We ran RPBE on r2SCAN geometries on Crᵢ in Zr (zirconium) (P6₃/mmc, no. 194) and found that its magnetic moment on the Cr atom is 0 μ_B.